{"compound": "Fe2Co3PtNi2", "space_group": "Fmm2", "method": "DFT (PBE)", "remark": "doubtful: it includes the strain energy of another functional's geometry", "excess enthalpy over a mechanical mixture of Pmm2 FePt2Ni and Pmm2 FeCo2Ni [meV/atom]": -6.862}